Computed values

Calculations on an O atom (neighbours Ga at 1.90 Å (which has 4 O), Ga at 1.90 Å (5 O), Zn at 2.03 Å (5 O), Zn at 2.23 Å (4 O); 3.82 Å from the defect) at an O vacancy holding two H (charge 0; as two H on metals; the missing O was bonded to 2 In and 2 Zn; nearest metals In at 1.9 Å, In at 2.2 Å, Zn at 2.3 Å, Zn at 2.3 Å and Ga at 3.4 Å) in reduced-density amorphous InGaZnO4 (ρ = 5.24 g cm⁻³) with r²SCAN (remark: such values missed their lab check; a learned potential made the glass) yield a ¹⁷O quadrupolar coupling constant C_Q of 3.74 MHz and an electric field gradient asymmetry parameter of 0.64.